Computed values

## Er₂RhSi₃ (space group Fmmm), neutral Er vacancy (VEr)
r2SCAN+rVV10 results
remark: 4f moments left out
change in net magnetic moment per vacancy: 0.00 μ_B

## RbTaTeO6 (space group Imma), neutral O vacancy
HSE06 results
change in net magnetic moment per vacancy: 0.00 μ_B

## V2AlC MAX phase (space group P63/mmc), neutral Al vacancy
r2SCAN results
change in net magnetic moment per vacancy: 0.00 μ_B

## AgIn3Se5 (space group Cm), neutral Ag vacancy
r2SCAN+rVV10 results
change in net magnetic moment per vacancy: 0.00 μ_B

## Sc4InN3 (space group P63/mmc), neutral N vacancy
r2SCAN results
change in net magnetic moment per vacancy: 0.00 μ_B

## Mo2NiPt3 (space group Pmmm), neutral Ni vacancy
r2SCAN results
change in net magnetic moment per vacancy: 0.00 μ_B

## Hf₂₉N₄₀Ru (space group C2/m), neutral N vacancy (VN)
r2SCAN results
change in net magnetic moment per vacancy: -1 μ_B

## KBa4Sr3Bi3Te3 (space group P21/m), neutral Te vacancy
r2SCAN+rVV10 results
change in net magnetic moment per vacancy: 0.00 μ_B

## CuGaInO₄ (space group P2₁/m), neutral Cu vacancy (VCu)
r2SCAN results
change in net magnetic moment per vacancy: 1.71 μ_B

## CdHg₂S₄Zn (space group P2), neutral Zn vacancy (VZn)
r2SCAN results
change in net magnetic moment per vacancy: 0.00 μ_B

## orthorhombic InO₃Y, neutral O vacancy (VO)
HSE06 results
change in net magnetic moment per vacancy: 0.00 μ_B

## As₃CaLa₂Pt₃ (space group R-3c), neutral La vacancy (VLa)
r2SCAN results
change in net magnetic moment per vacancy: 0.00 μ_B